compound, symmetry, system, theory, remark, result
the reaction CHNH* → CH* + NH* on Al-terminated Al3Ta(110), -, -, r²SCAN+rVV10//rev-vdW-DF2, not checked against measurements, "surface reaction energy ΔE, each adsorbate in its own cell -0.99 eV"
α-Si3N4, -, "potassium interstitial defect (K(i)), with the pure elements as reservoirs", HSE, a lower state may be missing; not checked against measurements, defect formation energy E^f for a mid-gap Fermi level 1.06 eV; favoured charge state with the Fermi energy at the middle of the band gap 1 e; defect formation energy of the +1 charge state for E_F at the valence band edge -2.01 eV
Zr6CuBi2, P-62m, r2SCAN structure, GGA-PBEsol, -, Fermi velocity averaged over the Fermi surface 2.72 ×10⁵ m/s
a Si dangling bond (backed by three Si) near the interface of HfO2 on Si(001), -, "0.7 Å into the Si from interface 2, the lower (001) face of Si against HfO2, total charge 0, reaction: Si• + HCl → Si-Cl + H", HISS, "one path at one site in one model; the bonds that change differ from those named; the released atom ends up bonded, not free; an end point may not be fully relaxed; not checked against measurements", activation energy of the forward reaction 0.19 eV
amorphous-phase In2O3, -, "O atom (neighbours In at 2.06 Å (which has 6 O), In at 2.06 Å (6 O), In at 2.10 Å (6 O)), defect-free, quenched sample 3, 1 eV broadening, energy scale calibrated to ZnO's measured peak", LAK with a full core hole on r²SCAN geometries, such values missed their lab check; a learned potential made the glass, photon energy at which the O K-edge absorption cross section first reaches 0.25 Mb 531.28 eV; O K-edge XAS centroid (528–548 eV) 538.45 eV; O K-edge XANES peak energy (peak 1 of 2) 533.1 eV; energy of the 2nd of 2 maxima in the oxygen K-edge X-ray absorption spectrum 540.2 eV
OSG (SiCOH) with two methyl groups per three Si atoms (modeled as Si27C18O45H54), -, "reaction Si-O + H2O → Si-OH + H-O of one molecule with one Si-O bond, at one 1.64 Å bond picked for a low product, with the attacked Si bonded to 3 O and 1 C, and the leaving O to 2 Si at an angle of 140° to the bond", r²SCAN on r²SCAN+rVV10 geometries, not checked against measurements; the glass is a bond-switching model, initial-state energy (molecule next to the bond) referenced to the free gas and the bare glass -0.24 eV
NaZn4Sb3, P63/mmc, r2SCAN structure, LAK, "its Fermi surface is small, so slight doping could change this greatly; it has a gap, or nearly one, in some functional, so may be no metal", Fermi velocity averaged over the Fermi surface 4.31 ×10⁵ m/s
amorphous In-Ga-Zn oxide (In:Ga:Zn = 1:1:2), -, "Ga atom (bonded to 4 O; 3.10 Å from the defect) at an O vacancy holding one H (charge +1; as H on metal; the missing O was bonded to 1 In and 2 Zn; nearest metals Zn at 1.8 Å, In at 2.0 Å, Zn at 2.8 Å, Zn at 2.9 Å and Zn at 3.0 Å)", HSE06 on r²SCAN geometries, such values missed their lab check; a learned potential made the glass, ⁷¹Ga QCC (C_Q) 10.9 MHz